magnesium germanide (space group Pnma), (001) biaxial strain, ε = +0.8%; HSE06; density of states within about 0.4 eV of the Fermi energy: 0.127 states/eV per atom
TiHfSe4 (space group C2); PBEsol+DMFT; maximum long-time d-shell magnetic moment in the paramagnetic phase: 0.051 Bohr magnetons; largest instantaneous d-shell magnetic moment: 1.454 Bohr magnetons
CuFr2Cl5 (space group P4/mmm), (001) biaxial strain, ε = +1.5%; r2SCAN (remark: doubtful: the k-mesh, or the interpolation on it, may be too coarse); highest spin moment of any atom: 0.542 Bohr magnetons
SnInSc4C2 (space group P-6m2); WC; density of states within about 0.2 eV of the Fermi energy: 0.460 states/eV per atom